Calculated properties

When an V atom occupying an Pd site in amorphous Pd₈₀Si₂₀ (sample mean, one value per site) is calculated with PBEsol on r2SCAN geometries (remark: the same calculation in r2SCAN missed its lab check; a learned potential made the glass; some hops differ from the host atom's; only 2 sites gave a value; sites were chosen for an easy hop of the host's atom), the vacancy-mechanism activation energy referenced to Pd self-diffusion, ΔEm − Eb with Eb positive for attraction is 0.11 eV.